Computed values

PET-OMat-S+D3(BJ) (machine-learned potential) run on As4 Cd1 Ga4 Te1 [R3m, No. 160] (remark: without LO-TO splitting) finished: highest optical phonon frequency at Γ = 260 cm-1
DFT (PBEsol) run on C1 N2 Nb2 W1 [Pm, No. 6] finished: DOS within ~0.4 eV of E_F = 0.191 states/eV per atom
DFT (PBEsol) run on Ir3 V1 Y2 [R-3m, No. 166] finished: bulk elastic modulus = 192 GPa
PET-OMat-S (machine-learned potential) run on Mn1 Mo1 Ti1 [Imma, No. 74] finished: lowest ω_opt(Γ) (< 0 if imaginary) = 131.1 cm-1
HSE06 hybrid DFT run on Pt3Cd [Pm-3m], -0.8% biaxial strain in the (001) plane finished: cell volume per atom = 16 Å³ per atom
DFT (PBEsol) run on Ba1 Mg2 O3 [Immm, No. 71] finished: lowest ω_opt(Γ) (< 0 if imaginary) = 104.9 cm-1, Tr(κ_L)/3 at 300 K = 9.125 W/m·K, Tr(κ_L)/3 at 300 K with zero isotopic mass variance = 9.299 W/m·K
WC run on Ba2MgMoO6 [Fm-3m] finished: E_f = -2.7 eV per atom
r2SCAN meta-GGA run on Mn1 Pt5 [P4/mmm, No. 123] (remark: not the ground state) finished: D_calc = 18.83 g/cm3, average nearest-neighbor distance ⟨d_NN⟩ = 2.744 Å, cell parameter a = 2.786 Å, unit-cell parameter c = 11.71 Å, average of the 12 shortest interatomic distances from the Pt site = 2.786 Å